Computed values

Calculations on Sn4Se5S3 (Cm) with SevenNet-l3i5 (machine-learned potential) yield a G_VRH of 15.09 GPa, an aggregate Young's modulus Y (VRH) of 38.74 GPa, a maximum phonon frequency at Γ (simulation cell) of 278.5 1/cm, an alloy formation enthalpy from the Fd-3m parent compounds SnS2 and SnSe2 of 6.679 meV atom⁻¹, a ν_VRH of 0.284 and a polycrystalline P-wave velocity of 3.178 km s⁻¹.
With DFT-PBEsol, we obtain for MoTiN2 (P-6m2) a cell parameter a of 2.868 Å and a lattice constant c of 5.348 Å.
Calculations on WNbCN(11-20) surface (P3m1) (5.9 Å film) with DFT-PBE yield a surface energy γ of 3.14 J m⁻².
With DFT-PBEsol, we obtain for substitutional antimony on the germanium site (10-fold site) in molybdenum digermanide (Pnma) (12.5% Sb) a cell parameter a of 6.484 Å, a b of 3.461 Å, a lattice constant c of 8.575 Å, an average bond length at the dopant site (10 nearest neighbors) of 2.883 Å and a per-atom volume change ΔV/V0 of 3.626 %.
With revPBE+D3(BJ), we obtain for rhombohedral perovskite lanthanum gallium oxide(11-20) surface (11.1 Å film) a VBM depth below vacuum of 5.97 eV.
With DFT-PBEsol, we obtain for Ta3V3AsP5 (Cm) a ρ of 8.818 g/cm³, an average distance from each atom to its closest neighbor of 2.433 Å, a cell parameter a of 11.48 Å, a b of 3.248 Å, a lattice constant c of 9.748 Å and an angle β between the conventional lattice vectors a and c of 106.5 deg.
With DFT-PBE, we obtain for Sb substituting for Ge (site 1 of 2) in SnGe2Si3N8 (Pm) (1 in 4) (remark: doubtful) a net magnetic moment of the simulation cell (spin only) of 0.333 μB and a maximum site-projected spin moment of 0.124 μB.
Calculations on the (100) surface of Pb5S3Se2 (Imm2) (4.3 Å film) with DFT-PBE yield a calculated VBM–CBM gap of 1.67 eV.
With rVV10, we obtain for a neutral missing sulfur atom (site 2 of 7) in Mo2W2S7Te (Cm) (24-atom cell, from the pure elements) a formation energy E_f of 3.26 eV.
With DFT (r2SCAN), we obtain for ordered Hf0.5Ti0.5C(110) surface (P4/mmm) (4.5 Å film) (remark: doubtful: it includes the strain energy of another functional's geometry) a surface energy γ of 1.82 J m⁻².
Calculations on ordered Sn0.5Si0.5O2(110) surface (C2221) (15.8 Å film) with HSE06@PBE yield a calculated VBM–CBM gap of 4.24 eV.
Calculations on BiSnCuAu(11-20) surface (P3m1) (6.5 Å film) with DFT (LDA) (remark: doubtful: it includes the strain energy of another functional's geometry) yield a surface energy γ of 0.95 J m⁻².
With LAK, we obtain for cadmium thiogallate (CdGa2S4) (remark: doubtful: it includes the strain energy of another functional's geometry) a ΔHf of -0.94 eV atom⁻¹.
With DFT-PBE, we obtain for Hg2MgTe3(100) surface (I-4m2) (4.6 Å film) a VBM depth below vacuum of 5.27 eV.
With DFT-PBE, we obtain for L12 LiAu3(111) surface (6.9 Å film) (remark: doubtful: it includes the strain energy of another functional's geometry) a surface energy γ of 0.84 J m⁻².
With DFT (LDA), we obtain for substitutional germanium on the phosphorus site in Al4P3N (P-43m) (1 in 12) (remark: doubtful: it includes the strain energy of another functional's geometry) a substitution energy E_sub of 2.12 eV.